Computed values

Compound  Symmetry  System  experimental value  Method  Calculated minimum direct energy gap [eV]
Ag2AsOF5  No. 44  (001) in-plane biaxial strain of +1%  -  LAK  1.843
HgI2  No. 12  cell parameters taken from CdI2  unstrained HgI2 (tetragonal (red), P42/nmc): band gap 2.1 eV (single crystal)  HISS  2.223
2H-CuYO2  -  -  -  DD-RSH-CAM  4.980
Sn2LaKO6  No. 121  +2% equibiaxial strain in (001), other strain components zero  -  r²SCAN+rVV10  1.950